Computed values

* Ag (Fm-3m), Pd migration by the vacancy mechanism, path: the lowest for long-range travel, on Ag's site, paired with a vacancy of Ag: RPBE (remark: a rival form or path lies close; the same calculation in PBEsol missed its lab check) lowest eigenvalue of the saddle-point elastic dipole tensor relative to the orientation-averaged ground state (positive for lattice expansion) 0.2 eV, middle principal value of the elastic dipole difference between the transition state and the orientational average of the ground state, positive for expansion 0.2 eV, largest principal value of the saddle-point elastic dipole tensor relative to the orientationally averaged ground-state dipole tensor (positive for lattice expansion) 5.2 eV
* molybdenum monophosphide (MoP) (P-6m2, hexagonal), unsupported (0001) film with a thickness of 0.48 nm, made, 3 atomic planes, both outermost planes Mo, [11-20] transport at 300 K: PBEsol on rescaled r2SCAN geometries (remark: not checked against measurements) ballistic conductance per unit width 7.72 G₀/nm, ballistic conductance per unit area 1.26 ×10¹⁵ S/m², area-normalized ballistic conductance relative to bulk 2.01, σ/σ_bulk in the constant relaxation time approximation with τ = τ_bulk 1.59
* 3C-carborundum, Mg_C: r2SCAN (remark: this charge state isn't settled) distance between Mg and its nearest neighbor C in the +4 charge state 2.15 angstrom, magnitude of the Mg displacement from its lattice site for defect charge +4 1.28 angstrom, distance between Mg and its nearest neighbor C in the +3 charge state 2.15 angstrom, magnitude of the Mg displacement from its lattice site for defect charge +3 1.25 angstrom, distance between Mg and its nearest neighbor C in the +1 charge state 2.16 angstrom, magnitude of the Mg displacement from its lattice site for defect charge +1 1.25 angstrom
* bare Mo(110), one impact of a neutral 5 eV H atom, incident along the normal, on a line that passes 0.87 Å from Mo at the top and 0.84 Å from Mo 2.1 Å below the top, slab at 0 K: r2SCAN molecular dynamics (remark: not checked against measurements; one trajectory, not a mean; leaves out the loss to the electrons, which may be larger) N_broken (slab bonds, final) 0.00